Calculated properties

TiSi31 (I-43m) by r²SCAN => bulk modulus B_0 93 GPa
Al3AsS3 (P3m1) by HSE => calculated direct gap E_g^dir 2.23 eV
Ni2MoV5 (P-4m2) by r²SCAN => calculated E_gap 0.00 eV
TaNi2K3O6 (C2/m) by r2SCAN+U (remark: the magnetic order is undecided) => magnetization M 0.33 μ_B/atom
Ti2AuC (P-3m1) by r²SCAN => formation energy -0.68 eV atom⁻¹
Hg3Ag (Cmcm) by revTPSS => atomic volume 21.0 Å³/atom
CsYMgTe3 (Cmcm) by r2SCAN+rVV10 => rigidity modulus 14 GPa, E 35 GPa
Cr3GeC6Te2 (P-6m2) by r²SCAN => atomic volume 16.9 Å³/atom
Al4GaTi2Si(010) surface (Cmmm) by GGA-PBEsol => surface energy per unit area 1.82 J m⁻²
Na2O2 (P-62m) by r2SCAN+rVV10 => energy gain upon hole self-trapping 1.01 eV, hole polaron level above the VBM 2.46 eV
W4Nb5CsSi18N36 (P-6) by GGA-PBEsol => bulk modulus B_0 71 GPa
W3PbRb2O12 (R32) by r²SCAN => magnetization M 0.00 μ_B/atom
Cu2RhTh2(010) surface (Cmcm) by GGA-PBEsol => surface energy per unit area 1.05 J m⁻²
La3HfN4 (R-3m) by r²SCAN => atomic volume 16.4 Å³/atom
Sr15GeO16 (R3m) by G0W0 with spin-orbit coupling => calculated E_gap 4.14 eV
CaMg3AlO4N (R3m) by r²SCAN => magnetization M 0.00 μ_B/atom
Hf3SiC2(10-10) surface (P63/mmc) by r²SCAN => E_vac − E_F 3.36 eV
Ba2RuGe3 (P-62m) by r2SCAN+rVV10 => magnetization M 0.00 μ_B/atom
CoNiNaO4(001) surface (C2/m), ISPIN = 1 by r2SCAN+U+rVV10 => valence band maximum below the vacuum level 5.27 eV
La3Bi9O28N4 (Pmm2) by HSE => calculated E_gap 2.88 eV
TcCuO4 (P63mc) by r2SCAN+U+rVV10 => bulk modulus B_0 72 GPa
GaAg2LiF6 (P21/c) by HSE => calculated E_gap 4.18 eV
Al2CuLiS4 (Pmn21) by r²SCAN => atomic volume 19.0 Å³/atom
Ga2CaO4(110) surface (Pna21) by r²SCAN => valence band maximum below the vacuum level 6.09 eV